Simulation summary

[r²SCAN] silicon carbide (SiC) in #216, iron on the silicon sublattice at the C-core 90° Shockley partial dislocation, Burgers vector 1/6⟨112⟩, line along ⟨110⟩, glide plane (111), core structure: glide set, with the double-period reconstruction, one defect per 12.3 Å of line: distance between iron and its closest atom in the bulk, charge -1 = 2.00 Å, Löwdin atomic charge on Fe in the bulk (q = -1) = 1.36 e, Hirshfeld moment on the Fe atom in the bulk crystal (q = -1) = 3.64 μ_B